AM05 run on WSiC2 [P63mc], neutral C vacancy (next to 3 Si and 1 W), 32-atom cell, from the pure elements (remark: doubtful: it includes the strain energy of another functional's geometry) finished: E_form = 1.43 eV